Computed values

crystal	symmetry	experimental value	functional	bulk modulus K [GPa]
CCo6In2N	Fm-3m	-	MACE-MPA-0 (machine-learned potential)	191
GaIrNb	P-62m	-	PET-OMat-S (machine-learned potential)	198
GaRuY	P-62m	-	PET-OMat-S (machine-learned potential)	112
CMn3Pt	P-4m2	-	r2SCAN meta-GGA	145
ordered Rb0.5Na0.5CuSe	P-3m1	-	DFT (PBEsol)	41
CdY2Ag	P4/mmm	-	DFT (PBEsol)	69
AgInIrMg	F-43m	-	MACE-MPA-0 (machine-learned potential)	120
PtPdSi4	P4/mmm	-	DFT (PBEsol)	152
Au3GaSr2	Pmm2	-	PET-OMat-S (machine-learned potential)	48
CaNiP2Pd	I-4m2	-	PET-OMat-S (machine-learned potential)	112
As5Ga3In3Sb	Pmm2	-	DFT (PBEsol)	58
Al4Ga3Sr	P4/mmm	-	DFT (PBEsol)	63
Ta2W7	P-3m1	-	DFT (PBEsol)	299
CdO	P6_3/mmc	CdO (monteponite, Fm-3m): bulk modulus 148 GPa (298 K, isothermal, K' fixed at 4)	r2SCAN meta-GGA	120
AsGa3NP	Imm2	-	PET-OMAD-S (machine-learned potential)	94
ordered TiPtSi0.25Ge0.75	P-43m	-	DFT (PBEsol)	171
ordered Ba0.5Sr0.5SeO4	R-3	-	HSE06 hybrid DFT	40
O8Sc4Si	C2/m	-	DFT (PBEsol)	159
ordered Ba0.5Ca2.5SiO	Imm2	-	r2SCAN meta-GGA	57
Cd2MgS6Zn3	Pmm2	-	PET-OMAD-S+D3(BJ) (machine-learned potential)	72
MgPt2Sb2Y	P-4m2	-	DFT (PBEsol)	105
AsCsLi2	R-3m	-	vdW-DF2	18
BGa4P5	I-4	-	DFT (PBEsol)	97
AsRuTa	F-43m	-	PET-MAD-S 1.6+D3(BJ) (machine-learned potential)	200
CNTa2Zr2	P3m1	-	PET-OMAD-S (machine-learned potential)	180
ordered Sr0.5Ca0.5SnTe0.5S1.5	Pm	-	PET-OMat-S (machine-learned potential)	28
Cu3PTe4	P-43m	-	DFT (PBEsol)	63
ordered InAs0.4Sb0.6	Imm2	-	DFT (PBEsol)	47
AlGeZr4	I422	-	HSE06 hybrid DFT	116
InMg2	P-62m	-	DFT (PBEsol)	43
NiP4Pd3Ru4	P-43m	-	BEEF-vdW	200
Cs2Se4SrZn2	C2/m	-	DFT (PBEsol)	25